HSE03 run on Ba6GaSb2 in P31m finished: density of states within about 0.4 eV of the Fermi level = 0.900 states/eV per atom
MS-PBEl run on tetragonal scandium palladium telluride (ScPd5Te) in P4/mmm, no. 123, selenium dopant on a tellurium site (Se_Te), 1 in every 4 substituted finished: density of states within about 0.4 eV of the Fermi level = 0.372 states/eV per atom
AM05 run on cubic vanadium rhodium antimonide (VRhSb) in F-43m, no. 216, neutral vacant vanadium site (Va_V), supercell of 24 atoms finished: density of states within about 0.4 eV of the Fermi level = 0.784 states/eV per atom, spin polarisation near the Fermi level = 52.82 %, net spin moment of the cell = 2.977 μB, largest spin moment on one atom = 0.609 μB
r2SCAN+rVV10 run on trigonal intermetallic RuCoCu2Al6 in P3m1, no. 156, neutral vacant copper site (Va_Cu) (next to 8 Al and 3 Co), supercell of 30 atoms finished: density of states within about 0.4 eV of the Fermi level = 0.364 states/eV per atom
r²SCAN run on monoclinic yttrium scandium selenide (Y4ScSe7) in Cm, no. 8, neutral scandium on the yttrium site (Sc_Y) (site 3 of 4), supercell of 36 atoms finished: density of states within about 0.4 eV of the Fermi level = 0.247 states/eV per atom
PBEsol run on tetragonal Fe2B (diiron boride) in I4/mcm, no. 140, magnesium dopant on an iron site (Mg_Fe), 1 in every 16 substituted finished: density of states within about 0.4 eV of the Fermi level = 0.860 states/eV per atom, spin polarisation near the Fermi level = -9.21 %, net spin moment of the cell = 23.49 μB, largest spin moment on one atom = 1.760 μB
PBEsol run on HfPd4In3 in I4/mmm, neutral Pd-on-Hf antisite, 32-atom cell finished: density of states within about 0.4 eV of the Fermi level = 0.361 states/eV per atom
HSE06 run on cubic intermetallic NiSn2 in Fm-3m, no. 225, neutral vacant nickel site (Va_Ni), supercell of 24 atoms (remark: doubtful) finished: density of states within about 0.4 eV of the Fermi level = 0.289 states/eV per atom
r²SCAN run on MgCd3B8 in P6/mmm finished: density of states within about 0.4 eV of the Fermi level = 0.207 states/eV per atom, energy of mixing from MgB2 and CdB2 in the P6/mmm structure = 15.31 meV/atom
r²SCAN run on tetragonal europium iridium aluminum silicide (EuIrAl4Si2) in P4/mmm, no. 123, lanthanum dopant on a europium site (La_Eu), 1 in every 4 substituted finished: density of states within about 0.4 eV of the Fermi level = 0.397 states/eV per atom, spin polarisation near the Fermi level = 38.51 %, net spin moment of the cell = 20.45 μB, largest spin moment on one atom = 6.828 μB
HSE06 run on trigonal lanthanum iridium antimonide (LaIrSb) in P31m, no. 157, neutral antimony on the iridium site (Sb_Ir) (next to 6 La and 3 Sb), supercell of 27 atoms finished: density of states within about 0.4 eV of the Fermi level = 0.329 states/eV per atom
LAK run on orthorhombic Cu2SiGeO6 in Pmm2, no. 25 finished: density of states within about 0.4 eV of the Fermi level = 0.396 states/eV per atom
HSE06 run on V4In2CN in P-3m1, B substituting for N, 1 in 4 finished: density of states within about 0.4 eV of the Fermi level = 0.483 states/eV per atom
HSEsol run on tetragonal calcium germanide (Ca5Ge3) in I4/mcm, no. 140 finished: density of states within about 0.4 eV of the Fermi level = 0.394 states/eV per atom
r²SCAN run on tetragonal intermetallic Ta14WMo in P4/mmm, no. 123, neutral oxygen at an interstitial site (O_i), supercell of 32 atoms finished: density of states within about 0.4 eV of the Fermi level = 1.026 states/eV per atom
vdW-DF2 run on orthorhombic intermetallic Ti6WIr5 in Cmmm, no. 65 finished: density of states within about 0.4 eV of the Fermi level = 0.936 states/eV per atom
r²SCAN run on monoclinic Mo3Ti5C2N2 in C2, no. 5, neutral vacant nitrogen site (Va_N), supercell of 36 atoms finished: density of states within about 0.4 eV of the Fermi level = 0.623 states/eV per atom
HSE06 run on padmaite (BiPdSe), neutral hydrogen at an interstitial site (H_i), supercell of 24 atoms finished: density of states within about 0.4 eV of the Fermi level = 0.308 states/eV per atom
MS-PBEl run on triclinic Pd4Se2Te3S3 in P1, no. 1 finished: density of states within about 0.4 eV of the Fermi level = 0.551 states/eV per atom
r²SCAN run on tetragonal intermetallic IrCoNi2Al4 in I4mm, no. 107 finished: density of states within about 0.4 eV of the Fermi level = 0.475 states/eV per atom
PBEsol run on trigonal intermetallic ZrTi3V8 in P3m1, no. 156, magnesium dopant on a titanium site (Mg_Ti) (next to 1 Ti, 12 V and 3 Zr), 1 in every 9 substituted finished: density of states within about 0.4 eV of the Fermi level = 1.540 states/eV per atom
PBEsol run on rhombohedral intermetallic IrNi in R-3m, no. 166, platinum dopant on a nickel site (Pt_Ni), 1 in every 16 substituted finished: density of states within about 0.4 eV of the Fermi level = 1.527 states/eV per atom
HSE06 run on triclinic Ni2Pd2TiHf2Sb4 in P1, no. 1 finished: density of states within about 0.4 eV of the Fermi level = 0.243 states/eV per atom
PBEsol run on hexagonal Al3CuCoRhHf3 in P-6, no. 174 finished: density of states within about 0.4 eV of the Fermi level = 0.426 states/eV per atom